Computed values

Within r2SCAN+U, KCuCo3O8 (space group C2/m) is found to have a site moments (Cu) of -0.94 μB.